[RPBE on rescaled rev-vdW-DF2 geometries] Rh(111) with one top-layer Rh atom replaced by Ni (remark: the same calculation in rev-vdW-DF2 missed its lab check on pure metals): substitutional formation energy referenced to ferromagnetic solid Ni and to solid Rh = 0.08 eV, segregation energy E_seg with respect to the same type of site at a depth of 4.3 Å (negative if this site is favoured) = -0.16 eV
[optB88-vdW//r2SCAN+rVV10] clean W(110), reaction RuCp2 → Ru(C5H5)* + C5H5* (RuCp2 = bis(cyclopentadienyl)ruthenium), 1.13 nm² cell (remark: not checked against measurements): reaction energy from the separated reactants to the adsorbed products = -4.26 eV
[rev-vdW-DF2 on r2SCAN+rVV10 geometries] a-Al2SiO5, reaction Si-O + HF → Si-F + H-O of one molecule with one Si-O bond, at one 1.7 Å bond picked as typical, with the attacked Si bonded to 4 O, and the leaving O to 2 Si and 1 Al at angles of 92° and 139° to the bond (remark: barely checked against measurements; a learned potential made the glass; other bonds change too; probably about 0.2 eV too low, to judge by coupled cluster on molecules; the search is unsure in glasses with a metal; includes a lasting rearrangement of the glass): transition-state energy relative to the gas-phase molecule and pristine glass = 1.04 eV
[B2GP-PLYP-D3(BJ)//ωB97X-D3(BJ)] the gas-phase dissociative electron attachment e⁻ + GeMe3(NHtBu) → GeMe2(NHtBu)⁻ + CH3 (remark: not checked against measurements): thermochemical onset at 0 K = 1.98 eV
[HSE06] zincblende gallium(III) arsenide [F-43m, #216], migration of the Zr_Ga–V_Ga pair, path: the lowest for long-range travel, charge -2 (remark: a rival form or path lies close; the same calculation in r2SCAN missed its lab check): pressure derivative of the migration barrier, dE_m/dP = 8.5 Å³, biaxial strain sensitivity of the activation energy for migration, (001) plane, tension positive, signed minimum over orientations = -93 meV/%, strain derivative of the migration barrier for biaxial strain in the (001) plane (tensile positive), maximum over orientations = 8 meV/%, min. dE_m/dε over orientations (uniaxial stress ∥ [110], tensile ε > 0) = -59 meV/%, maximum strain derivative of the migration barrier over orientations, uniaxial stress along [110] (tensile strain positive) = 31 meV/%
[DD-RSH-CAM] zincblende gallium(III) antimonide [F-43m, #216], P-on-Sb substitution: only stable charge state q = 0.00 e
[harmonic transition-state theory on rev-vdW-DF2] reaction W((CH3)3CN)* → W* + (CH3)3CN* on Si-terminated tetragonal WSi2(112) (remark: this method missed its lab check on barriers; no saddle was found on the path): log10 of the forward rate constant in s⁻¹ at 200 °C = -1.9, log10 of the forward rate constant in s⁻¹ at 300 °C = 0.7, log10 of the forward rate constant in s⁻¹ at 400 °C = 2.4, log10 of the backward rate constant in site⁻¹ s⁻¹ at 300 °C and unit coverages = 9.5
[HSE06] rhombohedral Pb2ZrTiO6 (lead zirconate titanate 50/50) [R3m, #160], Al-on-Zr substitution (remark: the host's gap is unsure; not checked against measurements): E(3+/-) - E_VBM = 0.44 eV, E_CBM - E(3+/-) = 3.49 eV